DFT results

moschelite (HgI), at 3 GPa by r2SCAN+D3(BJ) (remark: doubtful) → electron effective mass 0.17 m₀
ordered Mg0.75Hg0.25Te (space group P-43m), at 2 GPa by GGA-PBEsol → mass per unit volume 5.070 g/cm^3, ⟨dNN⟩ 2.746 Å, Mg-site bond length averaged over the 4 nearest neighbours 2.740 Å